Simulation summary

[GGA-PBEsol] Al2S2Se (space group I4_1md): energy of formation = -1.0 eV/atom